Calculated properties

clean (110) surface of AlSb, reaction AsH3(g) → AsH2* + H* (dissociative adsorption; AsH2 goes to the Al atom and H to the Sb atom) at two bonded surface atoms (bare Al and bare Sb), 1.61 nm² supercell by transition-state theory on ωB97M-V//r2SCAN+rVV10 (remark: r2SCAN+rVV10 missed its lab check on barriers; a higher saddle may lie on the way) => log10 of the number of barrier crossings per second per free site from the gas at 1 Torr, 400 °C -1.3, log10 of the number of barrier crossings per second per free site from the gas at 1 Torr, 550 °C -0.5, log10 of the number of barrier crossings per second per free site from the gas at 1 Torr, 700 °C 0.1, log10(k/s⁻¹) from the adsorbed state at 400 °C 3.2, log10(k/s⁻¹) from the adsorbed state at 550 °C 4.9, log10(k/s⁻¹) from the adsorbed state at 700 °C 6.1
Si₀.₅Ge₀.₅(100) with each Si–Ge dimer capped by OH at Si and H at Ge, alternating sides along the row, etch step (*GeH)(*Si)2Si(OH) + HBr(g) → (*GeH)(*Si)2SiBr + H2O(g) (HBr replacing OH), initial d(Si–O) = 1.66 Å, d(Si–Si) = 2.35 and 2.36 Å, d(Si–Ge) = 2.47 Å at the reacting Si, 1.66 Å bond cleaved, 1.22 nm² supercell by transition-state theory on HSE06-D3(BJ)//r2SCAN+rVV10 with a ωB97M-V cluster correction (remark: r2SCAN+rVV10 missed its lab check on barriers; one random arrangement of the alloy) => decadic logarithm of the barrier-crossing frequency per vacant site in s⁻¹ from the gas at 1 Torr and 25 °C -4.1, decadic logarithm of the barrier-crossing frequency per vacant site in s⁻¹ from the gas at 1 Torr and 250 °C -1.3, decadic logarithm of the barrier-crossing frequency per vacant site in s⁻¹ from the gas at 1 Torr and 600 °C 0.2, log10(k/s⁻¹) for barrier crossing from the adsorbed state at 25 °C 0.0, log10(k/s⁻¹) for barrier crossing from the adsorbed state at 250 °C 5.4, log10(k/s⁻¹) for barrier crossing from the adsorbed state at 600 °C 8.3
H-terminated Si(100)-(2×1) (one H per dimer atom), etch step (*Si)2(*SiH)Si• + CH3F(g) → (*Si)2(*SiH)SiF + CH3(g) (the dangling bond taking F from CH3F), cell area 1.18 nm² by transition-state theory on HSE06-D3(BJ)//r2SCAN+rVV10 (remark: this method missed its lab check on barriers; semilocal DFT tends to lower or remove radicals' barriers) => decadic logarithm of the barrier-crossing frequency per vacant site in s⁻¹ from the gas at 1 Torr and 25 °C -9.7, decadic logarithm of the barrier-crossing frequency per vacant site in s⁻¹ from the gas at 1 Torr and 250 °C -3.9, decadic logarithm of the barrier-crossing frequency per vacant site in s⁻¹ from the gas at 1 Torr and 600 °C -0.5, log10(k/s⁻¹) for barrier crossing from the adsorbed state at 25 °C -3.1, log10(k/s⁻¹) for barrier crossing from the adsorbed state at 250 °C 3.7
a-Si₃N₄ with coverages of 4.3 nm⁻² for F and 4.3 nm⁻² for NH, etch step (*N)SiF3 + CF4(g) → *N(CF3) + SiF4(g) (CF4 breaking the last Si-N back bond; once the site has reacted with 2 HF), four-coordinate Si site, Si-F = 1.57/1.58/1.58 Å and Si-N = 1.67 Å in the initial state, 1.67 Å bond dissociates, 1.16 nm² periodic cell by transition-state theory on RPBE//r2SCAN+rVV10 (remark: r2SCAN+rVV10 missed its lab check on barriers; a structure isn't fully relaxed; its edge-sharing tetrahedra may be unusually reactive; one patch of a glass that a learned potential made; one site of one small amorphous model; the surface is metastable, as it has a lower form) => decadic logarithm of the barrier-crossing frequency per vacant site in s⁻¹ from the gas at 1 Torr and 25 °C -64.8, decadic logarithm of the barrier-crossing frequency per vacant site in s⁻¹ from the gas at 1 Torr and 250 °C -36.2, decadic logarithm of the barrier-crossing frequency per vacant site in s⁻¹ from the gas at 1 Torr and 600 °C -20.8
am-Al₂O₃ with 7.2 F per nm² of surface, ligand transfer F* + Zn(C2H5)2 → C2H5* + ZnF(C2H5), which hands C2H5 to a top Al atom (originally bonded to 2 O and 2 F), 1.11 nm² supercell by transition-state theory on ωB97M-V//r2SCAN+rVV10 (remark: r2SCAN+rVV10 missed its lab check on barriers; one patch of a glass that a learned potential made; the products lie above the transition state; the surface is metastable, as it has a lower form) => common logarithm of the reaction frequency per free site in s⁻¹ at 150 °C, gas supplied at 1 Torr 2.3, common logarithm of the reaction frequency per free site in s⁻¹ at 250 °C, gas supplied at 1 Torr 1.8, common logarithm of the reaction frequency per free site in s⁻¹ at 350 °C, gas supplied at 1 Torr 1.5, log10(k/s⁻¹) from the adsorbed state at 150 °C 5.6, log10(k/s⁻¹) from the adsorbed state at 250 °C 6.9, log10(k/s⁻¹) from the adsorbed state at 350 °C 7.8
hydroxylated α-cristobalite SiO₂(101) (single silanols, 4.9 OH/nm²), reaction O-SiHCl2* + N2O → O-SiCl2(OH)* + N2 (oxidant's insertion; following O-H* + SiHCl3 → O-SiHCl2* + HCl; the grafted Si is bonded to one O of the surface), cell area 1.63 nm² by transition-state theory on HSE06-D3(BJ)//r2SCAN+rVV10 with a CCSD(T) cluster correction (remark: not checked against measurements) => log10 of the number of barrier crossings per second per free site from the gas at 1 Torr and 100 °C -21.4, log10 of the number of barrier crossings per second per free site from the gas at 1 Torr and 200 °C -16.2, log10 of the number of barrier crossings per second per free site from the gas at 1 Torr and 300 °C -12.7, log10 of the number of barrier crossings per second per free site from the gas at 1 Torr and 400 °C -10.3, log10(k/s⁻¹) from the adsorbed state at 100 °C -14.9, log10(k/s⁻¹) from the adsorbed state at 200 °C -9.1
clean Ge(001)-(2×1) surface, reaction H2S(g) → SH* + H* (dissociative adsorption) at neighbouring atoms of two dimers in one row (bare Ge and bare Ge), 2.56 nm² supercell by transition-state theory on rev-vdW-DF2//r2SCAN+rVV10 (remark: r2SCAN+rVV10 missed its lab check on barriers) => log10 of the number of barrier crossings per second per free site from the gas at 1 Torr, 500 °C 4.6, log10(k/s⁻¹) from the adsorbed state at 300 °C 10.5, log10(k/s⁻¹) from the adsorbed state at 400 °C 10.7, log10(k/s⁻¹) from the adsorbed state at 500 °C 10.9
NiCl₂ surface with (101̄4) orientation, ligand transfer Cl* + CH3COOH → CH3COO* + HCl, which hands CH3COO to a top Ni atom (originally bonded to 5 Cl), 1.44 nm² supercell by transition-state theory on HSE06-D3(BJ)//r2SCAN+rVV10 (remark: r2SCAN+rVV10 missed its lab check on barriers; the products lie above the transition state) => common logarithm of the reaction frequency per free site in s⁻¹ at 150 °C, gas supplied at 1 Torr -2.5, common logarithm of the reaction frequency per free site in s⁻¹ at 250 °C, gas supplied at 1 Torr -1.9, common logarithm of the reaction frequency per free site in s⁻¹ at 350 °C, gas supplied at 1 Torr -1.4, log10(k/s⁻¹) from the adsorbed state at 150 °C -0.8, log10(k/s⁻¹) from the adsorbed state at 250 °C 1.8, log10(k/s⁻¹) from the adsorbed state at 350 °C 3.6